Calculated properties

When a Ga atom (bonded to 5 O; 2.56 Å from the defect) at interstitial H (charge +1; as a hydroxyl; nearest metals Ga at 2.6 Å, In at 2.6 Å, Zn at 2.6 Å, Zn at 2.9 Å and Ga at 3.2 Å) in am-InGaZnO4 is calculated with HSE06 on r2SCAN geometries (remark: such values missed their lab check; a learned potential made the glass; includes a lasting rearrangement of the glass), the quadrupole coupling C_Q of ⁷¹Ga is -16.0 MHz.